Within r²SCAN, Zr$_3$VN (space group #12) is found to have a DOS within ~0.2 eV of E$_F$ of 0.766 states/eV per atom. Within HSEsol, FeCo$_2$Ni$_2$ (space group #160) (+0.75% biaxial strain in the (0001) plane) (remark: doubtful: the cells may be in different spin or electronic states, so their differences needn't come from the stated change) is found to have a DOS within ~0.2 eV of E$_F$ of 0.321 states/eV per atom, a spin polarization ratio near the Fermi energy of -35.92 % and a maximum site-projected spin moment of 3.105 μ_B. Within r²SCAN, Sc$_3$RuIr$_2$Al$_3$ (space group #189) (-1.2% uniaxial strain along [0001]) (remark: doubtful) is found to have a DOS within ~0.2 eV of E$_F$ of 0.743 states/eV per atom. Ta3Mo4 (space group I4/mmm) (on the lattice of Ta3V4) was studied in GGA-PBEsol, where its DOS within ~0.2 eV of E$_F$ equals 0.509 states/eV per atom. LaMg5 (space group F-43m) was studied in r²SCAN, where its DOS within ~0.2 eV of E$_F$ equals 0.516 states/eV per atom. Hf$_3$In$_2$ (space group #166) was studied in SCAN+rVV10, where its DOS within ~0.2 eV of E$_F$ equals 0.909 states/eV per atom. Within MVS, Pb4S3 (space group R-3m) is found to have a DOS within ~0.2 eV of E$_F$ of 0.306 states/eV per atom. americium(III) chloride (space group #176) was studied in GGA-PBEsol (remark: doubtful), where its DOS within ~0.2 eV of E$_F$ equals 1.857 states/eV per atom and its spin polarization ratio near the Fermi energy equals 100 %.